Compound; Case; Method; Remark; Result
isolated slab with 5 metal-atom layers built from bulk ferroelectric Pca21 Hf0.5Zr0.5O2 in the (111) orientation; polar axis along c, alternating Hf and Zr planes, 1 NH2⁻ adsorbed on the positive surface and 1 H⁺ on the negative surface per 45 Å² cell; r2SCAN+rVV10; not checked against measurements; "mean nearest-neighbor cation–anion distance in cation layer 1 from the polarization's positive face 2.146 Å; mean nearest-neighbor cation–anion distance in cation layer 2 from the polarization's positive face 2.139 Å; mean nearest-neighbor cation–anion distance in cation layer 3 from the polarization's positive face 2.140 Å; mean nearest-neighbor cation–anion distance in cation layer 4 from the polarization's positive face 2.139 Å; mean nearest-neighbor cation–anion distance in cation layer 5 from the polarization's positive face 2.119 Å"
isolated slab with 6 metal-atom layers built from bulk ferroelectric Pca21 ZrO2 in the (001) orientation; polar axis along c, 3 H2O adsorbed on each surface and 1 H⁺ transferred from the positive to the negative surface per 27 Å² cell; r2SCAN+rVV10; not checked against measurements; "mean nearest-neighbor cation–anion distance in cation layer 1 from the polarization's positive face 2.146 Å; mean nearest-neighbor cation–anion distance in cation layer 2 from the polarization's positive face 2.150 Å; mean nearest-neighbor cation–anion distance in cation layer 3 from the polarization's positive face 2.149 Å; mean nearest-neighbor cation–anion distance in cation layer 4 from the polarization's positive face 2.149 Å; mean nearest-neighbor cation–anion distance in cation layer 5 from the polarization's positive face 2.150 Å; mean nearest-neighbor cation–anion distance in cation layer 6 from the polarization's positive face 2.145 Å"
isolated slab with 8 metal-atom layers built from bulk ferroelectric Pca21 HfO2 in the (011) orientation; polar c axis, 1 O replaced by N on the positive surface and as many H⁺ adsorbed on the negative surface per 37 Å² cell; r2SCAN+rVV10; not checked against measurements; "mean nearest-neighbor cation–anion distance in cation layer 1 from the polarization's positive face 2.074 Å; mean nearest-neighbor cation–anion distance in cation layer 2 from the polarization's positive face 2.147 Å; mean nearest-neighbor cation–anion distance in cation layer 3 from the polarization's positive face 2.137 Å; mean nearest-neighbor cation–anion distance in cation layer 4 from the polarization's positive face 2.130 Å; mean nearest-neighbor cation–anion distance in cation layer 5 from the polarization's positive face 2.131 Å; mean nearest-neighbor cation–anion distance in cation layer 6 from the polarization's positive face 2.130 Å"
a free-standing (11-20) film of 6 cation layers cut from α (corundum, R-3c) Al2O3; indexed on a 4.8 × 4.8 × 13.0 Å cell, with 2 H2O taken up on each face per 36 Å² cell; r2SCAN+rVV10; not checked against measurements; "mean bond length in cation plane 1 from each surface, averaged over both sides 1.874 Å; mean bond length in cation plane 2 from each surface, averaged over both sides 1.896 Å; mean bond length in cation plane 3 from each surface, averaged over both sides 1.899 Å"
isolated slab of 6 cation layers cleaved from bulk α-Ga2O3 (corundum, R-3c) along the (11-20) plane; indexed with a = 5.0 Å, b = 5.0 Å, c = 13.4 Å, coverage of 2 H2O per 39 Å² on each surface; r2SCAN+rVV10; not checked against measurements; "mean bond length in cation plane 1 from each surface, averaged over both sides 1.958 Å; mean bond length in cation plane 2 from each surface, averaged over both sides 1.980 Å; mean bond length in cation plane 3 from each surface, averaged over both sides 1.984 Å"
a free-standing (210) film of 16 cation layers cut from rock salt (Fm-3m) MgO; 2×1 cell, with 2 H2O taken up on each face per 39 Å² cell; r2SCAN+rVV10; not checked against measurements; "mean bond length in cation plane 1 from each surface, averaged over both sides 2.019 Å; mean bond length in cation plane 2 from each surface, averaged over both sides 2.098 Å; mean bond length in cation plane 3 from each surface, averaged over both sides 2.092 Å; mean bond length in cation plane 4 from each surface, averaged over both sides 2.086 Å; mean bond length in cation plane 5 from each surface, averaged over both sides 2.098 Å; mean bond length in cation plane 6 from each surface, averaged over both sides 2.095 Å"
free-standing rutile (P42/mnm) SnO2(101) slab with 6 cation layers; 1 HF adsorbed on each surface per 27 Å² cell; r2SCAN+rVV10; not checked against measurements; "mean bond length in cation plane 1 from each surface, averaged over both sides 2.040 Å; mean bond length in cation plane 2 from each surface, averaged over both sides 2.061 Å; mean bond length in cation plane 3 from each surface, averaged over both sides 2.061 Å"
(110) slab in vacuum with 12 cation layers cleaved from bulk rock-salt GaN (space group Fm-3m); zero adsorbate coverage; r2SCAN+rVV10; "not checked against measurements; it may have no barrier to the lower form; only metastable"; "mean bond length in cation plane 1 from each surface, averaged over both sides 1.845 Å; mean bond length in cation plane 2 from each surface, averaged over both sides 1.931 Å; mean bond length in cation plane 3 from each surface, averaged over both sides 2.008 Å; mean bond length in cation plane 4 from each surface, averaged over both sides 2.069 Å; mean bond length in cation plane 5 from each surface, averaged over both sides 2.107 Å; mean bond length in cation plane 6 from each surface, averaged over both sides 2.105 Å"